Computed values

Task: estimate the r2SCAN-D4//ωB97X-D3(BJ) result for the gas-phase dissociative ionization e⁻ + Ir(allyl)(CO)3 → Ir(CO)3⁺ + allyl + 2 e⁻ (remark: not checked against measurements).
Answer: thermochemical threshold Eth(0 K) 10.58 eV

Task: estimate the DFT (r2SCAN) result for the 24 Ga atoms in low-density non-crystalline InGaZnO4 (mass density 5.24 g/cm³) (melt-quench model no. 6, without defects) (remark: not checked against measurements; a learned potential made the glass).
Answer: standard deviation of the initial-state Ga 1s core-level shift across atoms 0.32 eV, minimum initial-state ΔBE(Ga 1s) referenced to the average BE -0.63 eV and highest initial-state Ga 1s binding energy minus the mean for the same atoms 0.58 eV

Q: What does r2SCAN+rVV10 give for Mg-doped tetragonal (P42/nmc) HfO2 with Mg on 6.25% of cation sites and compensating vacancies on 3.12% of O sites (zero stress, one Hf30Mg2O62 special quasirandom structure (SQS)) (remark: not checked against measurements; the tetragonal cell is distorted, and is tetragonal only on average)?
A: The bulk modulus K (VRH) is 187 GPa and the GH is 78 GPa.

Q: What does DFT (r2SCAN) give for hexagonal AlN (space group P63mc) (WZ structure, constant hydrostatic P = 8 GPa, tension ∥ [2-1-10], other σij relaxed, σ and ε referenced to the hydrostatic state at P)?
A: The true stress at 1% tensile strain is 3.52 GPa, the true stress at 2.5% tensile strain is 8.41 GPa, the true stress at 5% tensile strain is 15.8 GPa, the true stress at 7.5% tensile strain is 22.0 GPa, the true stress at 10% tensile strain is 27.4 GPa and the true stress at 12.5% tensile strain is 31.5 GPa.

Task: estimate the PBEsol on rescaled r2SCAN geometries result for interstitial O in IrSi (space group Pnma) (under 1 bar of O2, if no compound forms) (remark: not checked against measurements).
Answer: log10 of the oxygen solubility (atoms per host atom) at 100 °C -6.7, log10 of the oxygen solubility (atoms per host atom) at 400 °C -5.8 and log10 of the oxygen solubility (atoms per host atom) at 800 °C -5.4

Task: estimate the r2SCAN+rVV10 result for oxygen-deficient Y-doped rutile TiO2 (2 Ti-site Y and 1 O vacancy in 8 f.u.) (coherent (110) epitaxy on RuO2, most stable of the configurations tested, Cm, axes in the ideal rutile setting with a ≤ b) (remark: not checked against measurements; the rutile cell is partly reconstructed; for one orientation of the dopants).
Answer: unit cell parameter a 4.610 Å, lattice constant b 4.873 Å, unit-cell edge length c 3.112 Å, V/f.u. 34.21 Å³ and largest departure of a unit-cell angle from 90° 11.9 degrees

Q: What does B3LYP-D4/C-PCM give for the second intermediate in the aqueous cleavage of the Hf-O bond of Hf(OH)3-OY(OH)2(H2O) (a cluster model of doped or mixed HfO2) by HF with H3O⁺ (3 further explicit waters, etchant at 1 mol/L, its parts already together, a path on which the metal first binds the new group; at this point: with the bond whole and a new group other than water on the metal)?
A: The hafnium–oxygen separation along the bond to the leaving group is 2.592 Å, the d(Hf–F) of the new bond is 2.024 Å and the angle between the newly formed bond and the leaving-group bond is 81 degrees.

Q: What does DFT (r2SCAN) give for zinc replacing molybdenum in tetragonal MoSi2 (space group I4/mmm) (remark: not checked against measurements)?
A: The ΔEf relative to the most stable Zn site (Mo-rich limit set by E_f = 0 for a native defect) is 6.82 eV, the ΔEf relative to the most stable Zn site (Si-rich limit set by E_f = 0 for a native defect) is 0.00 eV and the formation energy above that of the most favorable Zn site, for chemical potentials at the middle of their allowed range is 2.39 eV.

Q: What does optB86b-vdW on r2SCAN geometries give for nickel replacing zirconium in cubic ZrN (space group Fm-3m) (remark: not checked against measurements)?
A: The Ni impurity formation energy, referenced to bulk Ni and bulk Zr is 3.96 eV.

Q: What does r2SCAN+rVV10//rev-vdW-DF2 give for solid Cu(C7H10)(C5F7O2) (C7H10 has SMILES C=C(C)C#CCC, C5F7O2 has SMILES O=C(C(F)=C([O-])C(F)(F)F)C(F)(F)F) (molecular crystal, space group P21/c, Z = 4 in the primitive cell) (remark: the same calculation in rev-vdW-DF2 missed its lab check on differences between like compounds)?
A: The static sublimation energy without vibrational contributions is 127.4 kJ mol⁻¹ and the ΔH_subl at T = 298 K is 122.4 kJ mol⁻¹.

Q: What does DFT (r2SCAN) give for bismuth replacing silicon in α-quartz SiO2 (M_tot = 1 μ_B at q = 0, M_tot = 0 μ_B at q = -1) (remark: one vibration describes it poorly; such values missed their lab check)?
A: The Huang-Rhys parameter for charge state 0, from the relaxed geometry of charge state -1 is 41, the accepting-mode phonon energy ħΩ for charge state 0, along the 0/-1 configuration coordinate is 25 meV, the Huang-Rhys parameter for charge state -1, from the relaxed geometry of charge state 0 is 33, the accepting-mode phonon energy ħΩ for charge state -1, along the 0/-1 configuration coordinate is 28 meV and the emission bandwidth at 0 K for hole capture by a center of charge -1 is 0.49 eV.

Task: estimate the one-shot HSE06 on r2SCAN+rVV10 orbitals and geometries result for a freestanding (101)-oriented Hf0.5Zr0.5O2 thin film 3 cation layers thick, cut from the ferroelectric orthorhombic Pca2_1 phase (bulk Ps along c, interleaved Hf and Zr atomic layers, nothing adsorbed, faces named from the direction of Ps as cut) (remark: not checked against measurements; the film left that phase as it relaxed, and what it became depends on the search).
Answer: surface excess energy per unit area relative to the parent crystal, averaged over both sides 1.505 J/m2 and relative energy ΔE referenced to monoclinic P21/c bulk 1218.4 meV per cation

Q: What does DFT (PBEsol) give for P42/nmc tetragonal Hf0.5Zr0.5O2 containing 6.25% yttrium and 6.25% tantalum on the metal sites (0% biaxial strain relative to the polar phase's (001) plane, lowest-energy orientation for this phase, one Hf14Zr14Y2Ta2O64 SQS cell) (remark: not checked against measurements)?
A: The shortest lattice parameter of the pseudocubic cell is 5.044 Å, the intermediate pseudo-cubic cell parameter is 5.068 Å and the longest edge of the pseudocubic cell is 5.247 Å.

Q: What does DFT (r2SCAN) give for a Ga atom (bonded to 5 O at 1.81 to 2.11 Å) in amorphous In-Ga mixed oxide with a molar In-to-Ga ratio of 1:1 (melt-quench model no. 4, without defects) (remark: such values missed their lab check; a learned potential made the glass)?
A: The ⁷¹Ga QCC (C_Q) is -19.0 MHz and the asymmetry parameter of the nuclear quadrupole interaction is 0.70.

Q: What does DFT (r2SCAN) give for Hf0.5Zr0.5O2 (polar orthorhombic Pca2₁) doped with Sc on 6.25% of the cation sublattice and charge-balanced by vacancies on 1.56% of O sites ((001) film, +2% biaxial strain, Hf15Zr15Sc2O63 SQS cell, homogeneous polarization switching with polar and spacer layers interchanged) (remark: the same calculation in r2SCAN+rVV10 missed its lab check; real films switch at far lower fields)?
A: The homogeneous-switching coercive field from the path's steepest slope, forward is 27.9 MV/cm and the intrinsic coercive field from the maximum slope of the switching path, backward is 24.6 MV/cm.

Q: What does ωB97M-V//PBE0-D3(BJ) give for the gas-phase reaction WOBr4 + SiH4 → W(O)HBr3 + SiH3Br (remark: not checked against measurements)?
A: The apparent enthalpy barrier of the single step at 298 K, relative to infinitely separated reactants is 70.8 kJ mol⁻¹, the apparent Gibbs free energy barrier of the single step at 298 K and 1 bar, relative to infinitely separated reactants is 113 kJ mol⁻¹, the apparent Gibbs free energy barrier of the single step at 500 K and 1 bar, relative to infinitely separated reactants is 144 kJ mol⁻¹ and the apparent Gibbs free energy barrier of the single step at 700 K and 1 bar, relative to infinitely separated reactants is 174 kJ mol⁻¹.